Calculated properties

Pt3IrS8 in R-3m by r²SCAN+rVV10 → density of states at the Fermi level with spin-orbit coupling 0.45 per eV per atom, SOC-corrected cohesive energy 4.41 eV atom⁻¹
ZrTaNb3 in Cmcm by r²SCAN → density of states at the Fermi level with spin-orbit coupling 1.55 per eV per atom, SOC-corrected cohesive energy 6.36 eV atom⁻¹
Ir2ZnGa in P4/mmm by r²SCAN → density of states at the Fermi level with spin-orbit coupling 0.25 per eV per atom
MgMnSn in Pnma by r²SCAN → density of states at the Fermi level with spin-orbit coupling 0.06 per eV per atom
Gd3Os2O10 in P-1 by r²SCAN → density of states at the Fermi level with spin-orbit coupling 0.21 per eV per atom
GaV4Te8 in F-43m by r²SCAN+rVV10 → density of states at the Fermi level with spin-orbit coupling 0.10 per eV per atom
PtY8Se3S4 in R-3m, #166 by r²SCAN → density of states at the Fermi level with spin-orbit coupling 0.31 per eV per atom
SnSb11 in P3m1, #156 by r²SCAN+rVV10 → density of states at the Fermi level with spin-orbit coupling 0.26 per eV per atom